First-principles data

Task: estimate the DD-PBE0 result for an O vacancy in amorphous Ga-Zn oxide (Ga:Zn = 1:2) (156-atom sample no. 7) (remark: a learned potential made the glass; not checked against measurements).
Answer: transition level below conduction band (+2/0, between each charge's most stable site) 0.53 eV

Task: estimate the B2GP-PLYP-D3(BJ)//ωB97X-D3(BJ) result for the gas-phase ion-pair formation e⁻ + VO2F → VO2⁺ + F⁻ + e⁻ (remark: not checked against measurements).
Answer: thermochemical threshold energy at 0 K 10.54 eV

Task: estimate the HSE06 result for the H interstitial at the a-SiO2/a-InGaZnO4 interface, structural model 2 (site in a-SiO2 at 5.0 Å from interface no. 2, bound to 1 O in the +1 state and to 1 Si in the -1 state) (remark: one site in one model; one charge is only metastable; this method missed its lab check; includes rebonding).
Answer: mass-weighted displacement ΔQ between the charge states (+1/0) 11.7 amu^½ Å

Task: estimate the LAK on r2SCAN geometries result for GaAs (F-43m) with Zn on 3.12% of the Ga sites (6.9×10²⁰ cm⁻³) (periodic array of neutral dopants, at the undoped r2SCAN lattice, no spin-orbit coupling) (remark: the same calculation in HSE06 missed its lab check).
Answer: rise of the absorption edge 0.379 eV, optical effective mass of the holes 0.429 m_e and unscreened plasma energy 1.49 eV